Simulation summary

Task: estimate the r²SCAN+rVV10 result for a surface Ga atom (bonded to 3 O, and to Mo of the adsorbate; level with the adsorbate-free surface's top heavy atom) beside intact adsorbed Mo(CO)6 on bare β-Ga2O3(010) (coverage 0.73 per nm²) (remark: the surface is metastable, as it has a lower form).
Answer: distance from Ga to its nearest bonded O neighbour 1.80 Å, d_max(Ga–O) 1.98 Å and length of the Ga-Mo bond to the adsorbed species 2.73 Å